First-principles data

Q: What does PET-OMAD-S (machine-learned potential) give for MgBe2P2 (space group P-3m1)?
A: The bulk elastic modulus is 90 GPa.

Task: estimate the r2SCAN+rVV10 result for Ga2Se2S (space group Cm).
Answer: formation enthalpy -0.67 eV/atom